Calculated properties

crystal & space group & theory & mean electron mass [m_e] \\
\hline
F$_2$PdS$_6$ & C2/m & r2SCAN+rVV10 & 0.98 \\
LiZn₂AlSe₄ & I-4 & r2SCAN+D3(BJ) & 0.19 \\
Be$_3$MgSe$_4$ & P$\bar{4}$3m & PBEsol & 0.41 \\
CsNaSe & P$\bar{6}$m2 & PBEsol & 0.24 \\